LuCmSe₃ in Cmcm, No. 63 / r2SCAN+rVV10 / mean Bader charge on lutetium atoms 1.91 e / mean net atomic charge of curium from Bader analysis 1.79 e / mean Bader charge on selenium atoms -1.23 e
AuAgMg₂ in P4/mmm, No. 123 / r²SCAN / energy width ΔE of the hyperbolic window 0.00 eV / average interband contribution to Im(ε) in the 800–2500 nm range 27